{"formula": "alpha-quartz SiO2", "case": "complex of a Si vacancy defect and a C atom occupying a Si lattice site, charge -3, spin 1/2, about C1 symmetry, nucleus: Si with 4 O at 1.60 to 1.64 Å, 1.6 Å from the atom with the most spin", "xc": "DD-PBE0 on HSE06 geometries", "remark": "HSE06, which gave the structure, may spread the hole too far", "Voronoi spin population of the atom [electrons]": 0.003}
{"formula": "beta-Si3N4", "sg": "P63/m", "case": "B on Si's site next to B on Si's site, charge -1, spin 1/2, about Cs symmetry, nucleus: Si with 4 N at 1.73 to 1.76 Å, 3.28 Å from the atom with the most spin, mean of 4 alike", "xc": "DD-PBE0 on HSE06 geometries", "Voronoi spin population of the atom [electrons]": 0.000}
{"formula": "zinc-blende SiC", "case": "carbon divacancy, 3C polytype, charge +1, spin 1/2, about Cs symmetry, nucleus: Si with 4 C at 1.88 to 1.92 Å, 3.1 Å from the atom with the most spin, mean of 2 alike", "xc": "DD-PBE0 on HSE06 geometries", "Voronoi spin population of the atom [electrons]": 0.005}
{"formula": "Si-I", "case": "substitutional S impurity, charge +1, spin 1/2, about C3v symmetry, nucleus: Si with 3 Si at 2.35 Å and 1 S at 2.45 Å, with the most spin, mean of 3 alike", "xc": "r2SCAN on HSE06 geometries", "Voronoi spin population of the atom [electrons]": 0.119}